Simulation summary

formula & space group & case & functional & remark & result \\
\hline
Ta$_6$MoC$_7$ & C2/m, monoclinic & V$_{C}^{×}$ defect (site 3 of 4), 42-atom cell, μ$_i$ = μ$_i$(pure element) & r²SCAN & - & ΔE$_f$ 0.47 eV \\
NaCa$_3$RuO$_6$ & R$\bar{3}$c, rhombohedral & - & PBE0 & not the ground state & computed max. energy gap near E$_F$ 3.220 eV; computed energy gap between occupied and unoccupied states 3.220 eV; max. atomic spin moment m$_s$ 1.841 μ_B \\
Ca2Ru3CoGe4 & P-4m2 & Fe substituting for Ru (site 1 of 3), 1 in 9 & r²SCAN & - & lattice parameter a 4.140 angstrom; unit-cell edge length c 10.15 angstrom; average nearest-neighbor distance at the 4-coordinate dopant site 2.305 angstrom; volume change per atom -0.980 % \\
SnGeS$_3$ & P2$_1$/c, monoclinic & nanosheet, number of layers: 2 & r2SCAN+rVV10 & - & average nearest-neighbor distance ⟨d$_{NN}$⟩ 2.292 angstrom; z$_{max}$ − z$_{min}$ of the atomic positions 14.39 angstrom; average interlayer spacing 7.102 angstrom \\
yttrium(III) selenide(10$\bar{1}$1) & R$\bar{3}$c, rhombohedral & 5.9-Å-thick slab & r²SCAN & - & surface formation energy 0.62 J/m^2 \\
ordered Sn$_{0.25}$Si$_{0.75}$ & P3m1, trigonal & As$_{Si}$ defect (site 3 of 9), site fraction 1/27 & LDA & - & density of states N(E) averaged over approximately E$_F$ ± 0.4 eV 0.188 states/eV per atom \\
Co2AuCuSn4 & P-3m1 & - & PBEsol & - & density of states N(E) averaged over approximately E$_F$ ± 0.2 eV 0.604 states/eV per atom; shear modulus (VRH average) 47.98 GPa; E$_{VRH}$ 126.7 GPa; stiffness matrix element C11 165.5 GPa; stiffness matrix element C12 98.43 GPa; stiffness matrix element C13 81.58 GPa \\
ordered Mg$_{0.5}$Cd$_{0.5}$S$_{0.5}$Se$_{0.5}$(010) & Pmc2$_1$, orthorhombic & 21.5-Å-thick slab & r²SCAN & - & ionization energy 6.38 eV \\
LuLi5 & C2/m & - & AM05 & doubtful: it includes the strain energy of another functional's geometry & formation energy 0.13 eV/atom \\
Sc$_5$GeTe$_5$ & P$\bar{1}$, triclinic & I$_{Te}$ defect (site 3 of 3), site fraction 1/15 & r²SCAN & - & density of states N(E) averaged over approximately E$_F$ ± 0.4 eV 0.357 states/eV per atom \\
FeCoPd$_4$Ni$_5$ & Cm, monoclinic & - & EAM (force field) & - & shear modulus (VRH average) 48.21 GPa; E$_{VRH}$ 131.0 GPa; frequency of the highest optical mode at Γ in the computed cell 254.8 1/cm; alloy formation enthalpy from the C2/m parent compounds Co$_2$Pd$_4$Ni$_5$ and Fe$_2$Pd$_4$Ni$_5$ -0.332 meV atom⁻¹; VRH Poisson's ratio 0.359; isotropic aggregate V$_P$ 4.683 km s⁻¹ \\
Pt$_2$Cu$_2$Al & R$\bar{3}$m, rhombohedral & Pd$_{Pt}$ defect, site fraction 1/14 & PBEsol & - & density of states N(E) averaged over approximately E$_F$ ± 0.4 eV 0.587 states/eV per atom \\